| Formula | System | Functional | Remark | Result |
|---|---|---|---|---|
| step CHNH* → CH* + NH* on the (001) surface of η2-CuAl (b < c < a) with Al/Cu termination | - | harmonic transition-state theory on RPBE//rev-vdW-DF2 | - | log10 of the forward rate constant in s⁻¹ (200 °C) -4.2; log10 of the forward rate constant in s⁻¹ (300 °C) -1.1; log10 of the forward rate constant in s⁻¹ (400 °C) 1.1; log10 of the backward rate constant in s⁻¹ (300 °C, per site at unit coverages) -0.1 |
| the reaction TiBr4* → TiBr3* + Br* on Al-terminated γ-TiAl(110) precovered with 8.8 CH3 per nm² | 1.37 nm² cell | harmonic transition-state theory on r²SCAN+rVV10//rev-vdW-DF2 | the same calculation in rev-vdW-DF2 missed its lab check on clean surfaces' barriers; the surface itself rearranges; the energy of spin polarization is rev-vdW-DF2's; the layer rearranges into a lower form than its reference; counts from the reactant's rearranged layer; the top may be too high, as its layer is in a higher form than the reactant's; the search may have missed a lower arrangement of the layer; may include a further rebuilding of the surface; the layer is metastable; only an estimate, as no saddle converged; the slab's lower magnetic state isn't used; may be too fast, as any rise to the separated fragments isn't counted | log10 of the forward rate constant in s⁻¹ (200 °C) 2.9; log10 of the forward rate constant in s⁻¹ (300 °C) 4.5; log10 of the forward rate constant in s⁻¹ (400 °C) 5.6 |